Computed values

According to r2SCAN, Bi1 Sb2 Y3 (space group P-3m1) has a DOS within ~0.4 eV of EF of 0.124 states/eV per atom.
At the PBEsol+SOC level, CrAsSiO (space group Pmmn) (spins parallel) (remark: doubtful) shows a DOS within ~0.4 eV of EF of 0.360 states/eV per atom.